aqueous conversion of [RuO2(H2PO4)(OH)(H2O)] (trigonal bipyramidal, singlet, ligand bound by 1 phosphoryl O, protonated at phosphoryl O ×2) to [RuO(HPO4)(OH)2] (square pyramidal, singlet, ligand bound by 2 phosphoryl O, protonated at phosphoryl O), balanced by liquid water; ligand, in any protonation state: phosphate; LC-ωPBE-D3(BJ)/SMD//B3LYP-D4 with no outer waters (remark: not checked against measurements; a closed shell was kept, though an open one is lower); ΔG° at 25 °C: 5.5 kJ mol⁻¹
hydroxylated rutile SnO2(110) with surface densities of 4.7 terminal and 4.7 bridging OH per nm², surface O atom (bonded to Sn, and to Si of the adsorbate; accepting an H bond from O; level with the adsorbate-free surface's top heavy atom) beside the adsorbed product of the step O-H* + Si2Cl6 → O-Si(SiCl3)Cl2* + HCl (SiCl3 = trichlorosilyl), surface coverage 0.78 nm⁻²; r2SCAN ΔSCF on r2SCAN+rVV10 geometries (remark: its lab check passed, but had no case like this; the product may have lower forms); O 1s binding energy (referenced to the vacuum level of the adsorbate-free surface, calibrated to one measured line): 536.30 eV; EB(O 1s) − EB(substrate O 1s): 0.30 eV; initial-state contribution to the O 1s core-level shift relative to the substrate peak: -0.31 eV; relaxation contribution to the O 1s chemical shift with respect to the substrate peak: 0.61 eV
volume diffusion of thorium in iridium; PBEsol (remark: the same calculation in r2SCAN missed its lab check); energy barrier for migration of the pair formed by Th on an Ir site and an Ir vacancy: 2.65 eV
amorphous Nb2O5 network, reaction Nb-O + CH3OH → Nb-OCH3 + H-O of one molecule with one Nb-O bond, averaged over 3 representative bonds; r2SCAN on r2SCAN+rVV10 geometries (remark: the same calculation in r2SCAN+rVV10 missed its lab check on reaction energies; a learned potential made the glass; the search is unsure in glasses with a metal; at some sites the attacked bond doesn't fully break; the search may have missed a lower form; at some sites it includes a lasting rearrangement of the glass); ΔEr with respect to the isolated gas molecule and the empty glass host (exothermic if < 0): 0.71 eV
amorphous In-Ga-Zn-O (In:Ga:Zn = 1:4:1), O atom (bonded to 3 Ga at 1.87 to 2.03 Å), quenched structure 4, no defects; LAK on r2SCAN geometries (remark: such values missed their lab check; a learned potential made the glass); C_Q(¹⁷O): 5.28 MHz
tetragonal Ti2CN (space group I41/amd, tetragonal), O interstitial defect (O_i), most stable site, O takes a site of N and pushes that atom out, O next to 6 Ti and 1 C, one N atom moved from its own site to a site of C, host C displaced off the lattice sites, O taken from O2 gas; PBEsol on rescaled r2SCAN geometries (remark: not checked against measurements; the lowest interstitial has a host atom off its site, which may take a high barrier to reach; in the undisturbed crystal it would dissolve less, bind to vacancies much more strongly and perhaps move faster); solution energy without ZPE correction: 0.37 eV; E_sol incl. r2SCAN ZPE: 0.39 eV
amorphous In-Ga-O with In:Ga = 3:1, O atom (neighbours In at 2.10 Å (which has 5 O), In at 2.13 Å (4 O), In at 2.19 Å (6 O), In at 2.27 Å (7 O); 2.68 Å from the defect) at an O vacancy holding one H (charge +1; as H on metal; the missing O was bonded to 4 In; nearest metals In at 1.9 Å, In at 2.3 Å, In at 2.6 Å, In at 2.8 Å and In at 3.3 Å); r²SCAN (remark: such values missed their lab check; a learned potential made the glass); C_Q(¹⁷O): 0.93 MHz; asymmetry parameter η of the electric field gradient tensor: 0.67
4H-SiC (space group P63mc), interstitial Ru, 4H polytype, charge +1, spin 1/2, about Cs symmetry, nucleus: Si with 4 C at 1.88 Å, 3.76 Å from the atom with the most spin; HSE06 (remark: the isotropic part lacks core polarization); weakest principal silicon-29 hyperfine coupling: -23.9 MHz; intermediate-magnitude principal value of the ²⁹Si hyperfine tensor: -24.4 MHz; ²⁹Si principal hyperfine coupling constant of largest magnitude: -30.1 MHz
hydrogen transfer from adsorbed Si2H6 to the Si-terminated HfSi(210) surface (b < c < a setting) to form adsorbed SiH3SiH2; RPBE//rev-vdW-DF2 (remark: not checked against measurements; an adsorbate has partly split); reaction energy at infinite separation of the adsorbed species: -0.15 eV
reaction Si2H6* + Br* → SiH3SiH2* + HBr* on Si-terminated tetragonal MoSi2(112) precovered with 6.5 Br per nm², supercell area of 1.24 nm²; harmonic transition-state theory on optB88-vdW//rev-vdW-DF2 (remark: the same calculation in rev-vdW-DF2 missed its lab check on clean surfaces' barriers; the surface itself rearranges; the layer rearranges into a higher form than its reference, and a lower one may exist; the layer has a lower arrangement that the search missed; the barrier may be too high, as the path starts above the reactants' lowest state); log10 of the reverse rate coefficient in s⁻¹ per surface site at 300 °C, for unit coverages of the reacting species: 0.6
(0001) surface of β-Si3N4 bearing 6.0 NH2 and 6.0 NH per square nanometer, band of the antisymmetric Si-N stretch of N bonded to Hf and two Si (one mode per cell) at the reacting site after the step N-HfCl2(NH2)* + NH3 → N-HfCl(NH2)2* + HCl (earlier: HfCl4 binds at N-H and loses Cl as HCl, then NH3 replaces the grafted group's Cl with NH2, releasing HCl), 1.5 nm² surface cell; rev-vdW-DF2 (remark: not checked against measurements; the product may have lower forms); infrared band strength per cell for out-of-plane polarisation: 62 km/mol
cubic ordered In0.25Al0.75P (space group P-43m, cubic), Ti interstitial defect (Ti_i), alloy with an ordered atomic arrangement; HSE06 (remark: a lower state may be missing; less sure for a partly filled d or f shell; a charge may not be stable; the host's gap may be too narrow; this method missed its lab check); E(+4/+3) - E_VBM: 0.04 eV; E_CBM - E(+4/+3): 2.36 eV
amorphous Ta2O5 with 4.7 OH per nm², surface O atom (bonded to H and Ta, and to Al of the adsorbate; 0.8 Å below the adsorbate-free surface's top heavy atom; one of 2 alike) beside the adsorbed product of the step O-H* + AlCl3 → O-AlCl2* + HCl, coverage 0.79 per nm²; r2SCAN ΔSCF on r2SCAN+rVV10 geometries (remark: its lab check passed, but had no case like this; one small patch, and a learned potential made the glass; the surface is metastable, as it has a lower form; the product may have lower forms); O 1s binding energy (referenced to the vacuum level of the adsorbate-free surface, calibrated to one measured line): 536.91 eV; EB(O 1s) − EB(substrate O 1s): 1.68 eV; initial-state contribution to the O 1s core-level shift relative to the substrate peak: 0.28 eV; relaxation contribution to the O 1s chemical shift with respect to the substrate peak: 1.40 eV
monoclinic ZrO2 (space group P21/c, monoclinic), (010) facet, baddeleyite, a < b < c, β = 99°, 15.7-Å slab, 1×1 relaxation cell, cut where the atomic planes are 0.08 Å apart, both faces ending in O; r²SCAN (remark: may depend on the slab's thickness; the slab may have begun to change phase, so it may depend on the thickness; may be a surface state); ionization energy from the highest occupied level: 8.06 eV
gas-phase dissociative ionization e⁻ + Ti(GeH3)(NMe2)3 → Ti(GeH3)(NMe2)2 + NMe2⁺ (rearranged) + 2 e⁻; r2SCAN-D4//ωB97X-D3(BJ) (remark: not checked against measurements); Eth (thermochemical, 0 K): 9.55 eV
clean InP(110), C atom (in C2H6N; bonded to 3 H and N; one of 2 alike) of the adsorbed product of the step Hf(NMe2)4 → Hf(NMe2)3* + NMe2*, surface coverage 0.68 nm⁻²; PBEsol ΔSCF on r2SCAN+rVV10 geometries (remark: not checked against measurements; the product may have lower forms); core-level C 1s binding-energy shift relative to C bonded to 3 H and N in gaseous Hf(NMe2)4, a mean over 8 such atoms: -1.30 eV
aqueous equilibrium [Ce(H2O)9]⁴⁺ + C2H4O7P2⁴⁻ ⇌ [Ce(C2H5O7P2)(OH)(H2O)4] + 4 H2O, ligand, in any protonation state: 1-hydroxyethane-1,1-diphosphonate; r2SCAN-D4/SMD//B3LYP-D4 with 12 explicit outer waters (remark: the same calculation in ωB97M-V/SMD missed its lab check; the method's mean absolute error on like measurements is 2.9 log units); base-10 logarithm of the binding constant K at 25 °C: 32.3
a free-standing (001) film of 6 cation layers cut from tetragonal (P42/nmc) HfO2, indexed on a 3.6 × 3.6 × 5.2 Å cell, with 1 NH3 taken up on each face per 25 Å² cell; r2SCAN+rVV10 (remark: not checked against measurements; the film left that phase as it relaxed, and what it became depends on the search); percentage change from bulk in the separation of cation layers 1 and 2 (labelled from the surface inwards, mean of upper and lower faces): 3.3 %; percentage change from bulk in the separation of cation layers 2 and 3 (labelled from the surface inwards, mean of upper and lower faces): 3.3 %; percentage change from bulk in the separation of cation layers 3 and 4 (labelled from the surface inwards, mean of upper and lower faces): 3.1 %
amorphous Ga2O3, O atom (bonded to 3 Ga; 3.52 Å from the defect) at interstitial H (charge -1; as a hydroxyl; nearest metals Ga at 2.4 Å, Ga at 2.5 Å, Ga at 2.8 Å, Ga at 3.0 Å and Ga at 3.0 Å); HSE06 on r2SCAN geometries (remark: such values missed their lab check; a learned potential made the glass; metals trap two of the electrons; includes a lasting rearrangement of the glass; the sign means little, as η is near 1); C_Q(¹⁷O): -5.05 MHz
Al 6-mer on clean Si(100) reconstructed p(2×2) with buckled dimers, lowest-energy geometry found, no chemical reaction with the support; HSE06+D3(BJ)//r2SCAN+rVV10 (remark: the same calculation in r2SCAN+rVV10 missed its lab check; the flat form isn't level); E_4 + E_2 − EN (adsorbed clusters, N the total number of atoms): -0.18 eV
(111)B-oriented GaAs with a clean 2×2 surface, reaction Sb(CH3)3(g) → Sb(CH3)2* + CH3* (dissociative adsorption) at two atoms of one trimer (bare As and bare As), 1.66 nm² supercell; r2SCAN+rVV10; zero-point energy correction to the activation energy from the adsorbed state: -0.08 eV; ZPE correction to the apparent activation barrier, measured from the separated reactants: -0.06 eV; zero-point correction to E_ads before reaction: 0.03 eV
the reaction Mo(C6H6)(CO)3* → Mo(cyclo[CCHCHCHCHCH])(CO)3* + H* on Mo(110) precovered with 1.7 C6H6 per nm², 1.75 nm² cell; harmonic transition-state theory on optB88-vdW//rev-vdW-DF2 (remark: the same calculation in rev-vdW-DF2 missed its lab check on clean surfaces' barriers; the barrier may be too high, as the path starts above the reactants' lowest state; may be too fast, as any rise to the separated fragments isn't counted); log10 kf(200 °C) in s⁻¹: -8.4; log10 kf(300 °C) in s⁻¹: -4.5; log10 kf(400 °C) in s⁻¹: -1.8; log₁₀ of the reaction probability per gas-surface collision at 300 °C, without blocking by the layer: 0.0
amorphous Ga-Zn-O with Ga:Zn = 1:2, Ga atom (bonded to 4 O at 1.83 to 1.89 Å) (the higher in coupling of 2 such), quenched structure 5, no defects; LAK on r2SCAN geometries (remark: such values missed their lab check; a learned potential made the glass); ⁷¹Ga quadrupole coupling constant (C_Q): 14.2 MHz
anatase cell of 16 TiO2 units in which indium replaces 1 of the titanium atoms and chlorine replaces 1 of the oxygen atoms, stress-free Pm cell, most stable ordering found, in the frame of the ideal anatase cell with a ≤ b; LDA (remark: not checked against measurements); lattice parameter a: 3.734 angstrom; b lattice parameter: 3.821 angstrom; c-axis length: 9.581 angstrom; V/f.u.: 34.18 Å³; maximum deviation of the cell angles from 90°: 0.2 degrees
one Cr atom on free-standing monolayer 1H-WS2 with two neighbouring empty S columns; HSE06+rVV10 on r2SCAN+rVV10 geometries (remark: the same calculation in r2SCAN+rVV10 missed its lab check); ETS (through-sheet penetration, free atom = 0): 0.15 eV; energy at the top of the pass-through path measured from the adatom state on the pristine monolayer: 0.98 eV
W(CO)6 on unpassivated, bare Al(111), molecularly adsorbed at 0.91 per nm²; rev-vdW-DF2 (remark: the same calculation in r2SCAN+rVV10 missed its lab check; at best metastable, as a reacted form is lower in r2SCAN+rVV10); adsorption energy, defined as E(adsorbate/surface) − E(surface) − E(free adsorbate): -0.34 eV
Sr-doped polar orthorhombic Hf0.75Zr0.25O2 (Pca2₁) with Sr on 6.25% of cation sites and charge-compensating vacancies on 3.12% of O sites, no applied stress, one quasirandom Hf23Zr7Sr2O62 supercell, single-domain homogeneous reversal by way of the T phase (P4_2/nmc); r2SCAN+rVV10 (remark: the tetragonal structure is distorted); mean anion shift relative to the cation sublattice: 0.463 angstrom; mean effective charge of an anion over its switching displacement: -1.96 e
distorted-rutile NbO2 (space group I41/a, tetragonal), Si interstitial defect (Si_i); r²SCAN (remark: this charge state isn't settled); minimum Si–O interatomic distance in charge state +4: 1.69 angstrom
amorphous In-Ga-Zn oxide (In:Ga:Zn = 1:3:2), O atom (neighbours Ga at 1.88 Å (which has 4 O), Ga at 2.00 Å (4 O), Zn at 2.12 Å (5 O), In at 2.29 Å (5 O)), defect-free, quenched sample 6, 1 eV broadening, energy scale calibrated to ZnO's measured peak; LAK with a full core hole on r2SCAN geometries (remark: not checked against measurements; a learned potential made the glass); maximum cross-section σ_max of the 1st of 3 O K-edge absorption peaks: 1.03 Mb; O K-edge XANES peak height (absolute cross section, 2nd of 3 peaks): 1.11 Mb; O K-edge XAS peak height (absolute cross section, 3rd of 3 peaks): 0.83 Mb
InAs(110) clean surface, reaction CBr4(g) → CBr3* + Br* (dissociative adsorption; CBr3 goes to the In atom and Br to the As atom) at two bonded surface atoms (bare In and bare As), 1.57 nm² supercell; HSE06-D3(BJ)//r2SCAN+rVV10 (remark: not checked against measurements; other bonds change too); energy of the product relative to the separated reactants: -1.03 eV
hexagonal ZnS (space group P63mc, hexagonal), wurtzite phase; r²SCAN (remark: on a k-mesh that may miss the band edges); calculated band gap energy Eg: 2.76 eV [experimental value: ZnS (β, zincblende, F-43m): band gap 3.84 eV]
thermal ALD of W on W(110) from WBr5, then NH3, doses: 10 Pa for 2 s then 100 Pa for 10 s, with 5 s purges; a mean-field microkinetic model on r2SCAN+rVV10//rev-vdW-DF2 (worse than guessing on published processes) (remark: this model missed its lab check; saturation is unsure, as dense layers rebuild the surface; no growth of W; that may be false, as this functional puts deposition too far uphill); net W deposition per ALD cycle at 100 °C: 0.00 atoms/nm²; net W deposition per ALD cycle at 200 °C: 0.00 atoms/nm²; net W deposition per ALD cycle at 300 °C: 0.00 atoms/nm²; net W deposition per ALD cycle at 400 °C: 0.00 atoms/nm²